Computed values

When Sc3In2GaN6 (C2/m) is calculated with PBE0 (remark: doubtful: it includes the strain energy of another functional's geometry), the energy of mixing from ScInN2 and ScGaN2 in the R-3m structure is 21.93 meV/atom.